Ge2Ga2Te5 [P-3m1] | r²SCAN (remark: doubtful) | DOS within ~0.2 eV of E_F 0.314 states/eV per atom
Hf2S2SeTe [P3m1, No. 156] | GGA-PBE | DOS within ~0.2 eV of E_F 0.329 states/eV per atom